Simulation summary

[r2SCAN+rVV10] CuGaS2 (110) (I-42d) covered by TiAl3 (001) (I4/mmm) (remark: this method failed a lab check: work of separation): work of separation = 1.89 J m⁻²
[r2SCAN+rVV10] AlNbO4 (001) (C2/m) covered by PbTiO3 (100) (P4mm): work of separation = 1.76 J m⁻², d_min (film–substrate) = 1.96 Å, interface dipole Δ = -0.656 eV
[r2SCAN+rVV10] W5Si3 (110) (I4/mcm) covered by Pt (111) (Fm-3m): work of separation = 5.28 J m⁻², d_min (film–substrate) = 2.43 Å, Φ(Pt) − Φ(W5Si3) = 1.15 eV
[r2SCAN+rVV10] Ba2ZnAs2 (010) (Ibam) covered by CdS (11-20) (P6_3mc): work of separation = 0.962 J m⁻², d_min (film–substrate) = 2.79 Å, interface dipole Δ = 2.92 eV
[r2SCAN+rVV10] P-3m1 SnS2(0001) on Fm-3m NaI(100): work of separation = 0.191 J m⁻², d_min (film–substrate) = 3.67 Å, interface dipole Δ = 0.0232 eV
[r2SCAN+rVV10] P63mc ZnO(10-10) on P21/c BaO2H2(001): work of separation = 1.26 J m⁻², d_min (film–substrate) = 1.81 Å, interface dipole Δ = 1.79 eV
[r2SCAN+rVV10] ZrGeO4 (001) (I4_1/a) covered by InBO3 (10-14) (R-3c): work of separation = 0.923 J m⁻², d_min (film–substrate) = 1.98 Å, interface dipole Δ = 0.211 eV
[r2SCAN+rVV10] P4/mmm NbIr(100) on P63/mmc MoTe2(0001) (remark: this method failed a lab check: work of separation): work of separation = 1.59 J m⁻²
[r2SCAN+rVV10] SrY2O4 (001) (Pnma) covered by PbTiO3 (110) (Pm-3m): work of separation = 1.74 J m⁻², d_min (film–substrate) = 1.90 Å, interface dipole Δ = 0.878 eV
[r2SCAN+rVV10] BaSnO3 (100) (Pm-3m) covered by AgBr (100) (Fm-3m): work of separation = 1.07 J m⁻², d_min (film–substrate) = 2.70 Å, interface dipole Δ = 0.893 eV
[r2SCAN+rVV10] PtCoO2 (0001) (R-3m) covered by ZrSi (001) (Cmcm): work of separation = 5.80 J m⁻², d_min (film–substrate) = 2.36 Å, Φ(ZrSi) − Φ(PtCoO2) = -1.59 eV
[r2SCAN+rVV10] Pm-3m VRh3(110) on P-3m1 Ni2In3(0001): work of separation = 3.74 J m⁻², d_min (film–substrate) = 2.61 Å, Φ(VRh3) − Φ(Ni2In3) = -0.0296 eV